First-principles data

compound, symmetry, case, theory, remark, result
NO-covered Si-terminated Mo5Si3(110), -, in-plane cell area 1.01 nm², rev-vdW-DF2, at best metastable in rev-vdW-DF2; lies above a mixture of thinner and denser layers in rev-vdW-DF2, work function (8.0 per nm²) 6.29 eV; mean Bader charge per adsorbate (8.0 per nm²) -1.10 e
W, Im-3m, "free-standing [111] NW (diameter 1.19 nm), 19 atoms per unit cell", PBEsol on rescaled r2SCAN geometries, this method missed its lab check on elements' work functions, work function 4.64 eV
"adlayer of 1,5-cyclooctadiene on the Ir(211) surface", -, "1.09 nm² cell, cod: 1,5-cyclooctadiene", rev-vdW-DF2, "a forced packing, past saturation", work function (3.7 per nm²) 4.27 eV; mean Bader charge per adsorbate (3.7 per nm²) -0.13 e
surface-bound OH on the (211) facet of rhodium, -, in-plane cell area 1.07 nm², rev-vdW-DF2, the surface itself rearranges; at best metastable in rev-vdW-DF2, work function (17.8 per nm²) 4.76 eV; mean Bader charge per adsorbate (17.8 per nm²) -0.40 e
Al2Cu, I4/mcm, "free-standing [001] NW (diameter 1.72 nm), Al52Cu26 per period, 78 atoms in total", RPBE on rescaled r2SCAN geometries, this method missed its lab check on elements' work functions, work function 4.27 eV
an adlayer of CH3C on Si-terminated CoSi2(111), -, 1.12 nm² cell, rev-vdW-DF2, lies above a mixture of thinner and denser layers in rev-vdW-DF2, work function (1.8 per nm²) 4.20 eV; mean Bader charge per adsorbate (1.8 per nm²) -0.80 e
an adlayer of atomic Mo on Si-terminated tetragonal MoSi2(112), -, 1.24 nm² cell, rev-vdW-DF2, "at best metastable in rev-vdW-DF2; lies above a mixture of thinner and denser layers in rev-vdW-DF2; may be far too high, as forms that rebuild the surface were set aside", work function (11.3 per nm²) 4.07 eV; mean Bader charge per adsorbate (11.3 per nm²) 0.07 e
Mo/N-terminated (001) surface of β-phase Mo2N with a layer of adsorbed F atoms, -, in-plane cell area 1.08 nm², rev-vdW-DF2, "the surface itself rearranges; at best metastable in rev-vdW-DF2; may be far too high, as forms that rebuild the surface were set aside", work function (20.4 per nm²) 7.35 eV; mean Bader charge per adsorbate (20.4 per nm²) -0.59 e